Simulation summary

| Crystal | Space group | Case | Method | Remark | Result |
|---|---|---|---|---|---|
| trigonal GeSi2 | P3m1, no. 156 | -2.4% strain applied along the [0001] axis | r2SCAN meta-GGA | - | strain-induced change in total energy 7.145 meV atom⁻¹; tension-positive uniaxial stress -4.513 GPa |
| monoclinic Cs2Ga2As2O | C2/m, no. 12 | shear strain of +2.25% between the [100] and [010] directions | DFT (PBEsol) | - | strain-induced change in total energy 0.965 meV atom⁻¹; τ 0.531 GPa |
| hexagonal Mg3N2 | P63/mmc, no. 194 | under biaxial strain of -2.25% in the (0001) plane, other dimensions fixed | r2SCAN meta-GGA | - | strain-induced change in total energy 13.34 meV atom⁻¹; mean in-plane stress (negative in compression) -8.020 GPa |
| orthorhombic ordered Ti2BiSb2.5As0.5 | Amm2, no. 38 | -2.4% (010) biaxial strain | PET-OMat-S (machine-learned potential) | - | strain-induced change in total energy 15.32 meV atom⁻¹; mean in-plane stress (negative in compression) -4.707 GPa |
| CdI2-type SiS2 | P-3m1 | +1.5% biaxial strain in the (0001) plane | rVV10 | - | strain-induced change in total energy 5.652 meV atom⁻¹; mean in-plane stress (negative in compression) 3.145 GPa |
| trigonal Y2CN2O2 | P-3m1, no. 164 | -1.5% (0001) biaxial strain | r2SCAN meta-GGA | - | strain-induced change in total energy 4.780 meV atom⁻¹; mean in-plane stress (negative in compression) -3.578 GPa |
| orthorhombic ordered Ga0.6Al0.4P0.6Sb0.4 | Imm2, no. 44 | -2% (001) biaxial strain | r²SCAN+D3(BJ) | - | strain-induced change in total energy 7.340 meV atom⁻¹; mean in-plane stress (negative in compression) -2.608 GPa |
| cubic Mg2SiO4 | Fd-3m, no. 227 | -3% strain applied along the [111] axis | DFT-LDA | - | strain-induced change in total energy 8.834 meV atom⁻¹; tension-positive uniaxial stress -9.883 GPa |
| SrZn2O3 | Immm | -3% biaxial strain in the (001) plane | r2SCAN meta-GGA | - | strain-induced change in total energy 15.27 meV atom⁻¹; mean in-plane stress (negative in compression) -6.547 GPa |
| tetragonal Mg6NiPtPd4 | I4/mmm, no. 139 | +0.8% strain applied along the [001] axis | MACE-MPA-0 (machine-learned potential) | doubtful: it relaxed to a cell whose proportions differ from the given one's by over 8% | strain-induced change in total energy 0.107 meV atom⁻¹; tension-positive uniaxial stress 0.265 GPa |
| delafossite CuInO2 | R-3m | +1.2% shear strain between [11-20] and [1-100] | DFT (PBEsol) | - | strain-induced change in total energy 0.307 meV atom⁻¹; τ 0.602 GPa |
| trigonal Al3PAs2 | P3m1, no. 156 | uniaxial strain ∥ [1-100]: +2%, transverse dimensions constant | PET-OMAD-S (machine-learned potential) | - | strain-induced change in total energy 3.493 meV atom⁻¹; tension-positive uniaxial stress 2.527 GPa |